First-principles data

Calculations on FePdAu2 (P4/mmm) with r²SCAN+SOC yield a magnetic anisotropy constant of 0.47 MJ/m³, a magnetic anisotropy energy of 0.18 meV per magnetic atom, a magnetic anisotropy field of 1.9 T, a magnetic hardness parameter of 1.23 and a bound on the energy product of 79 kJ/m³. Calculations on CuFe2Pt (P4/mmm) with DFT (r2SCAN) yield a field gradient Vzz (Fe) of -3.85 ×10²¹ V/m², a field gradient Vzz (Pt) of -10.4 ×10²¹ V/m² and a field gradient's asymmetry (Pt) of 0.00. With r²SCAN+SOC, we obtain for Cs2F6KV (R-3m) a magnetic anisotropy constant of -0.12 MJ/m³ and a magnetic anisotropy energy of -0.14 meV per magnetic atom. Calculations on YNi5P2 (Immm) with DFT (r2SCAN) yield a universal anisotropy index of 0.49. Calculations on CoRuW (Ima2) with DFT (r2SCAN) yield a mean spins with what they induce (Co) of 0.54 μB. Calculations on the Mössbauer signal from 197Au nuclei in AuBa2HfSe5 (Cmc21) with r²SCAN+rVV10 yield a quadrupole splitting (Au) of -3.02 mm/s, a field gradient Vzz (Au) of -26.0 ×10²¹ V/m² and a field gradient's asymmetry (Au) of 0.78. Calculations on BaPd(010) [Cmcm] on 4H SiC(0001)A with r²SCAN+rVV10 yield a shortest distance across of 2.09 Å and an interface dipole of -3.06 eV. With DFT (r2SCAN), we obtain for VCoSi (Pnma) a formation energy of -0.55 eV per atom. With r²SCAN+rVV10, we obtain for BiSeY (P4/nmm) a formation energy of -1.41 eV per atom. Calculations on n-type conduction in NaBC6H3F5 (P21) with r²SCAN+SOC yield a Seebeck coefficient at 300 K (doping 1e+21 per cm³) of -9 μV/K. With DFT (r2SCAN), we obtain for BaGa12Ir6 (R-3m) a quadrupole coupling size (Ir) of 185 MHz and a highest NQR line (Ir) of 103 MHz. Calculations on a cadmium interstitial (Cd_{i}) in Cd7MgTe8 (F-43m) (in the growth that favours it most) with r²SCAN+rVV10 with HSE06 band edges (remark: further charges may be stable) yield a formation energy with Fermi level at valence band top (charge +2) of -0.88 eV, a formation energy with Fermi level at valence band top (charge +1) of 0.62 eV and a formation energy with Fermi level at valence band top (charge 0) of 1.97 eV. With DFT (r2SCAN), we obtain for the Mössbauer signal from 193Ir nuclei in Ga3IrRh2Ti3 (P-62m) a quadrupole splitting (Ir) of 1.78 mm/s, a field gradient Vzz (Ir) of 11.5 ×10²¹ V/m² and a field gradient's asymmetry (Ir) of 0.04. With DFT (r2SCAN), we obtain for GeS4Se4V4 (F-43m) a Curie Weiss temperature of 363 K. Calculations on calcium scandium germanate (Ca3Sc2Ge3O12) (Ia-3d) (at 600 K) with DFT (r2SCAN) yield a median free path (heat carriers) of 24 nm, a median speed (heat carriers) of 3.9 km/s and a median lifetime (heat carriers) of 5.7 ps. With DFT (r2SCAN), we obtain for K3PuO4(OH)2·2H2O (P21/c) (at 300 K) a lattice thermal conductivity within one 100 nm grain (c) of 1.0 W/(m K).